DFT results

With VASP (PBE) with frozen cores, we obtain for unstrained W–4Os (remark: counted from the easy core) a screw dislocation hard-core energy of 135 meV per b.